DFT results

LDA gives GaInAg4La2 [R-3m] a DOS near EF (about ±0.2 eV) of 0.371 states/eV per atom.